Simulation summary

| crystal | symmetry | case | method | cubic anharmonic force as a percentage of the harmonic force at classical thermal displacements | percent of heat-carrying phonon scattering due to four-phonon processes | percentage contribution of tunneling to thermal conductivity |
|---|---|---|---|---|---|---|
| cubic perovskite rubidium magnesium fluoride | - | at 300 K | DFT-r2SCAN | 18 | 10 | 6 |
| NaBaZrF₇ | Pnma, no. 62 | at 300 K | DFT-r2SCAN | 18 | 11 | 31 |
| YMoB4 | Pbam | at 300 K | DFT-r2SCAN | 12 | 2 | 1 |
| Y4C7 | P21/c | at 600 K | DFT-r2SCAN | 22 | 12 | 18 |